Simulation summary

near-interface H interstitial at coherently strained In0.5Ga0.5P on GaAs(001), 0.4 Å into GaAs from interface 1, charge +1 configuration bonded to 1 P, charge -1 configuration bonded to 1 Ga / HSE (remark: one site in one model; a metastable level; this method missed its lab check; includes rebonding) / vertical CTL from q = +1 to q = 0 with respect to the GaAs VBM 1.55 eV / E_relax after vertical transition (+1 → 0) 0.36 eV / vertical CTL from q = 0 to q = +1 with respect to the GaAs VBM 0.46 eV / E_relax after vertical transition (0 → +1) 0.73 eV / mass-weighted atomic displacement on charge capture or emission, ΔQ (+1/0) 6.4 amu^½ Å
an As vacancy near the interface of HfO2 on Ga-terminated GaAs(001), 1.8 Å into the GaAs from interface 1, the upper cation-terminated (001) face of GaAs against HfO2, at a site bonded to 4 Ga / HSE (remark: one site in one model; one charge is only metastable; this method missed its lab check; includes rebonding) / vertical CTL from q = +2 to q = +1 with respect to the GaAs VBM 0.78 eV / E_relax after vertical transition (+2 → +1) 1.04 eV / mass-weighted atomic displacement on charge capture or emission, ΔQ (+2/+1) 9.2 amu^½ Å